DFT results

MACE-MPA-0 (machine-learned potential) predicts that a (010) slab of AgAuK2O4 (Amm2) (thickness t = 8.6 Å) has a surface formation energy of 0.24 J m-2. GGA-PBEsol gives HgZn3S3Te (Cm) a unit-cell edge length a of 6.842 Å, a unit cell dimension b of 3.955 Å, a c of 13.55 Å, a ρ_calc of 5.704 g/cm³, an average nearest-neighbor distance of 2.397 Å and a mean bond length at the Te site for 4-fold coordination of 2.716 Å. r2SCAN+rVV10 gives neutral Sn on the Ge site (Sn_Ge) (site 5 of 6) in SnGe3 (P3m1) (32-site supercell) a mean density of states in a window of roughly ±0.4 eV centred on EF of 0.155 states/eV per atom. GGA-PBEsol predicts that In4Ba3Ge2 (C2/m) has a formation energy of -0.50 eV per atom. GGA-PBEsol gives Al2In4N5As (Cm) a mean density of states in a window of roughly ±0.4 eV centred on EF of 0.076 states/eV per atom. HSE gives Ta2NbMo9 (Immm) a mean density of states in a window of roughly ±0.4 eV centred on EF of 0.412 states/eV per atom and a formation energy referenced to the Fm-3m phases of NbMo3 and TaMo3 of -0.139 meV per atom. GGA-PBEsol gives a substitutional P impurity at the S site (P_S) (5-fold site) in CuURbS3 (Cmcm) (substituted fraction x = 1/18) a unit-cell edge length a of 3.898 Å, a unit cell dimension b of 14.50 Å, a c of 10.10 Å, a mean nearest-neighbor distance dNN of the dopant site of 2.285 Å and a per-atom volume change ΔV/V0 of 0.124 %. HSEsol+SOC gives a (100) slab of MgRbSb (P4/nmm) (thickness t = 21.8 Å) a computed minimum direct energy gap of 1.408 eV. WC predicts that SnInRh2 (I4/mmm) has a mean density of states in a window of roughly ±0.2 eV centred on EF of 0.499 states/eV per atom, a mean carrier speed at the Fermi energy of 4.763 10⁵ m/s, a VRH shear modulus G of 42.91 GPa, a Hill-averaged Young's modulus of 118.2 GPa, an elastic stiffness c11 of 207.3 GPa and an elastic stiffness c12 of 125.8 GPa. HSE gives La substituting for Ti in Ti3Sn (Pm-3m) (1 in 24) a substitutional energy of 1.34 eV. LDA (VWN) predicts that Co2CuSrF8 (Cmmm) has a largest local spin magnetic moment μ_spin of 2.657 μ_B. r²SCAN gives a (11-20) slab of AgAu (P-6m2) (thickness t = 7.1 Å) an average nearest-neighbor distance of 2.787 Å, a z_max − z_min of the slab's atomic positions of 5.705 Å and a shortest interatomic distance d_min of 2.739 Å. HSE gives a (001) slab of Ga6Mn5 (Immm) (thickness t = 11.8 Å) a net magnetization of 1.75 μB/atom. r²SCAN predicts that a substitutional Mn impurity at the Al site (Mn_Al) in AlGaNP (Pmn21) (25% Mn-doped) has a computed occupied-unoccupied gap of 0.000 eV. BEEF-vdW gives a substitutional In impurity at the Ga site (In_Ga) (site 5 of 7) in Ga7P3As3Sb (R3m) (substituted fraction x = 1/21) a computed occupied-unoccupied gap of 0.000 eV. LDA predicts that a (110) slab of Al4PdSi (I41/amd) (thickness t = 8.4 Å) has a workfunction of 4.41 eV.